Within r2SCAN+rVV10, LiIn2PS2 (space group I-4m2) is found to have a density of 3.92 g/cc, a signed distance to the hull of all other phases (positive above) of 13 meV per atom and a cohesive energy per atom of 3.62 eV/atom.